Compound & Space group & System & Theory & Remark & Maximum local spin moment [μ_B] \\
\hline
LaHCl2 & R3m & neutral La vacancy, 28-atom cell & HSE06+D3(BJ) & doubtful: differences from other cells or methods may come from unequal k-meshes, smearings or other settings & 0.521 \\
cubic Ce₃AlN & Pm-3m & - & HSE06 & - & 0.971 \\
HfVO4 & P21/c & - & HSE06 & - & 0.848 \\
rhombohedral Cd₁₈SnSe₁₇ & R3m & - & SOGGA & doubtful: the moment doesn't fit the electron count, so bands are partly filled on this k-mesh & 0.513 \\
monoclinic TiCu₃O₄ & P2/m & - & HLE16 & - & 0.436 \\
trigonal CsFeMo₂O₈ & P-3m1 & - & r²SCAN & not the ground state & 4.081 \\
CoSnF6 & R-3 & (10-10) surface, 4.5 Å film & PBEsol & - & 2.478 \\
triclinic Li₄MoO₅ & P-1 & substitutional Br impurity at the O site (site 2 of 5), 1/20 substitution & r²SCAN+D3(BJ)-ATM & doubtful: differences from other cells or methods may come from unequal k-meshes, smearings or other settings & 0.550 \\
lithium niobate-type MgTiO₃ & - & substitutional W impurity at the Mg site, 1/8 substitution & HSE06 & doubtful: the result may have an error that comes from the set-up or the analysis & 1.386 \\
tetragonal Cs₃Au₂I & P4/mmm & substitutional Zn impurity at the Au site, 25% Zn-doped & TASK & - & 0.073 \\
Ba2OsInO6 & Fm-3m & - & PBEsol & not the ground state & 1.485 \\
tetragonal Cs₂CuMnCl₆ & I4/mmm & - & M06-SX & doubtful & 4.543 \\
orthorhombic LiH₂AsOF₆ & Imma & neutral Li vacancy, simulation box of 44 atoms & r²SCAN & doubtful: differences from other cells or methods may come from unequal k-meshes, smearings or other settings & 0.195 \\
JBW zeolite SiO₂ & - & substitutional F impurity at the O site (site 2 of 4), 1/24 substitution & TASK & doubtful: the cell's symmetry or starting geometry may have kept it from a lower structure & 0.117 \\
rhombohedral Y₁₅RuO₂₄ & R-3 & - & AM05 & - & 0.813 \\
monoclinic HfVSi₂O₇ & C2 & - & PBEsol+U & - & 2.698 \\